{"compound": "rhombohedral Na2ClBr", "space_group": "R-3m, no. 166", "system": "(10-10) in-plane biaxial strain of +2%, no out-of-plane cell relaxation", "method": "PBE0@PBE", "calculated minimum direct band gap [eV]": 5.926}
{"compound": "tetragonal K5Mn2FeO6", "space_group": "I-42d, no. 122", "method": "PBE+U", "max. atomic spin moment ms [μB]": 4.420}